MnSr4O5 [P21/m, No. 11] by r2SCAN → E_form -2.72 eV/atom
UO4H2 [R-3m, No. 166] by r2SCAN+rVV10 → E_form -2.31 eV/atom [measured: UO4H2 (phase not stated): formation enthalpy -1531 kJ/mol]
Si2BON3 [P-62c] by r2SCAN → E_form -1.66 eV/atom
GaPt2I7 [I41, No. 80] by r2SCAN+D4 → E_form -0.25 eV/atom